DFT results

## In₂GaSe₂S (P3m1), Br substituting for Se (BrSe) (site 2 of 4), 1 out of 16
HLE17 results
remark: doubtful
net spin magnetization integrated over the cell: 0.992 Bohr magnetons

## Hf₃S₂SeTe₃ (Cm), two-dimensional crystal, layer count 2
HSE06+D3(BJ) results
remark: doubtful
ionization energy: 4.95 eV